Within r2SCAN+rVV10, PuUK$_2$S$_6$ in P2$_1$/c is found to have a U magnetic moment of 0.14 Bohr magnetons and a Pu magnetic moment of 3.97 Bohr magnetons. Zn$_2$Ni$_9$Mn in P4/mmm was studied in DFT (r2SCAN), where its Mn magnetic moment equals 3.48 Bohr magnetons and its Zn magnetic moment equals -0.03 Bohr magnetons. VSnF$_4$ in Cmmm was studied in r2SCAN+U, where its V magnetic moment equals 2.26 Bohr magnetons. Within DFT (r2SCAN), IrK$_2$H$_6$ in Fm-3m is found to have an Ir magnetic moment of 0.42 Bohr magnetons. Within DFT (r2SCAN), Pt$_6$Fe$_5$Cr in Cmmm is found to have a Cr magnetic moment of -3.14 Bohr magnetons. Co$_2$Ta$_4$C in Fd-3m was studied in DFT (r2SCAN), where its Co magnetic moment equals 1.39 Bohr magnetons. Within DFT (r2SCAN), Nb$_4$TaTi$_3$ in Immm is found to have a Ta magnetic moment of 0.03 Bohr magnetons. Zn$_4$CrHf in F-43m was studied in DFT (r2SCAN), where its Hf magnetic moment equals -0.45 Bohr magnetons, its Cr magnetic moment equals 3.12 Bohr magnetons and its Zn magnetic moment equals -0.07 Bohr magnetons. Within r2SCAN+rVV10, PuRb$_3$Cl$_7$ in Cm is found to have a Pu magnetic moment of 3.87 Bohr magnetons. Zn$_4$NbSc in F-43m was studied in DFT (r2SCAN), where its Sc magnetic moment equals 0.42 Bohr magnetons and its Nb magnetic moment equals 1.43 Bohr magnetons. K3Ce3NpS8 in R-3m was studied in r2SCAN+rVV10, where its Ce magnetic moment equals 0.97 Bohr magnetons and its Np magnetic moment equals 3.00 Bohr magnetons. Mn2FePt9 in P4/mmm was studied in DFT (r2SCAN), where its Mn magnetic moment equals 4.08 Bohr magnetons and its Fe magnetic moment equals 3.56 Bohr magnetons. Within r2SCAN+rVV10, YbBaAsCl in R3m is found to have an Yb magnetic moment of 0.07 Bohr magnetons. Within r2SCAN+U+rVV10, PdMnCs$_2$Br$_6$ in Fm-3m is found to have a Mn magnetic moment of 4.38 Bohr magnetons, a Pd magnetic moment of -1.07 Bohr magnetons and a Br magnetic moment of -0.07 Bohr magnetons. Within r2SCAN+rVV10, PuSrBr$_6$ in R-3 is found to have a Pu magnetic moment of 4.03 Bohr magnetons and a Br magnetic moment of -0.04 Bohr magnetons. ZnNbTi$_2$ in I4/mmm was studied in DFT (r2SCAN), where its Ti magnetic moment equals 0.32 Bohr magnetons and its Nb magnetic moment equals -0.13 Bohr magnetons. Within r2SCAN+rVV10, TiV2Se6 in C2/m is found to have a Ti magnetic moment of 0.08 Bohr magnetons and a V magnetic moment of 1.24 Bohr magnetons. Within r2SCAN+rVV10, V$_4$AgTe$_8$ in F-43m is found to have a V magnetic moment of 1.81 Bohr magnetons. CoCu$_3$Sr$_2$Ba$_2$O$_{12}$ in Pm was studied in DFT (r2SCAN), where its Co magnetic moment equals 2.17 Bohr magnetons. Within r2SCAN+U, RhFeBa$_2$O$_6$ in Fm-3m is found to have a Fe magnetic moment of 3.92 Bohr magnetons, a Rh magnetic moment of 1.00 Bohr magnetons and an O magnetic moment of 0.25 Bohr magnetons. Tc$_2$FeRbO$_8$ in P-3m1 was studied in r2SCAN+U, where its Fe magnetic moment equals 3.46 Bohr magnetons and its Tc magnetic moment equals -0.19 Bohr magnetons. NiPb$_2$CsCl$_8$ in P-1 was studied in r2SCAN+U+rVV10, where its Ni magnetic moment equals 1.41 Bohr magnetons. Within DFT (r2SCAN), GdY3S6 in P21/m is found to have a Gd magnetic moment of 6.99 Bohr magnetons. UNiPb$_2$S$_5$ in Cmc2$_1$ was studied in DFT (r2SCAN), where its Ni magnetic moment equals 1.17 Bohr magnetons and its U magnetic moment equals -1.60 Bohr magnetons.